When WTcIr2 [#25] (compare: structure) is calculated with PBE against the same structure, the energy with respect to the lower-energy polymorph reported for the trial (PBE) is 23 meV/atom. We ran PBE against the same structure on cobalt diphosphide [#58] (compare: structure) and found that its energy with respect to the lower-energy polymorph reported for the trial (PBE) is 35 meV/atom. When TiS [P63/mmc] (compare: structure) is calculated with PBE against the same structure, the energy with respect to the lower-energy polymorph reported for the trial (PBE) is 49 meV/atom.